DFT results

1. K3NaRe2O9 (space group P63/mmc): r2SCAN energy separation between the two highest valence bands 0.00 eV
2. RbLi2SeCl (space group I4mm): r2SCAN+rVV10 energy separation between the two highest valence bands 0.22 eV
3. Sb2Se2S (space group R3m): r2SCAN+rVV10 energy separation between the two highest valence bands 0.94 eV
4. C4H3O2N2I (space group P21): r2SCAN+rVV10 energy separation between the two highest valence bands 0.00 eV
5. Cs2La2ZrSe6 (space group C2/m): r2SCAN+rVV10 energy separation between the two highest valence bands 0.00 eV
6. Rb2HfTeS2 (space group Cmcm): r2SCAN+rVV10 energy separation between the two highest valence bands 0.22 eV
7. CsPb2IF4 (space group P4/mmm): r2SCAN energy separation between the two highest valence bands 0.42 eV
8. C26H27NO4 (space group P1): r2SCAN+rVV10 energy separation between the two highest valence bands 0.08 eV
9. RbSmTe2 (space group R-3m): r2SCAN+rVV10 energy separation between the two highest valence bands 0.00 eV
10. K2HfF6 (space group C2/c): r2SCAN energy separation between the two highest valence bands 0.00 eV
11. MgIn2HfO6 (space group R3): r2SCAN energy separation between the two highest valence bands 0.00 eV
12. SrCa2PN (space group P4/mmm): r2SCAN energy separation between the two highest valence bands 0.16 eV
13. Ba2Ti6O11N2 (space group Cm): r2SCAN energy separation between the two highest valence bands 0.15 eV
14. Sr3GeO5 (space group I4cm): r2SCAN energy separation between the two highest valence bands 0.00 eV
15. Sr3CaTe4 (space group Cmmm): r2SCAN+rVV10 energy separation between the two highest valence bands 0.00 eV
16. C7H9N (space group C2/c): r2SCAN+rVV10 energy separation between the two highest valence bands 0.01 eV